{"formula": "VCo2Ni3", "sg": "Cm, monoclinic", "xc": "SevenNet-0 (machine-learned potential)", "V/N [Å3/atom]": 11}
{"formula": "NbV4In", "sg": "F-43m, cubic", "case": "neutral v_Nb defect, 24-atom cell, from the pure elements", "xc": "r²SCAN", "ΔEf [eV]": 3.3}
{"formula": "double perovskite Sr2FeReO6", "sg": "I4/m, tetragonal", "case": "(100) surface, 8.3 Å film", "xc": "r2SCAN+rVV10", "remark": "doubtful", "VBM depth below vacuum [eV]": 4.1}
{"formula": "Cd2HgTe3", "sg": "C2, monoclinic", "case": "neutral V_Te defect (4-fold site), 24-atom cell, from the pure elements", "xc": "r²SCAN", "ΔEf [eV]": 1.8}
{"formula": "Sr2SeBr2", "sg": "R-3m, rhombohedral", "case": "atomically thin sheet, 1 layer", "xc": "r²SCAN", "VBM depth below vacuum [eV]": 7.0}
{"formula": "BaSn2Te3", "sg": "Pmc2_1, orthorhombic", "case": "(110) surface, 12.3 Å film", "xc": "r2SCAN+SOC", "remark": "doubtful: it includes the strain energy of another functional's geometry", "specific surface energy [J m⁻²]": 0.3}
{"formula": "In2Ga3Sb5", "sg": "I-4m2", "xc": "GGA-PBEsol", "E_f [eV atom⁻¹]": -0.1}
{"formula": "CrAu12Ag3", "sg": "P4/mmm, tetragonal", "case": "neutral V_Ag defect (site 2 of 2), 32-atom cell", "xc": "GGA-PBEsol", "avg. 1NN radial relaxation around the defect (+ outward, − inward) [Å]": -0.047, "maximum host-atom displacement [Å]": 0.074}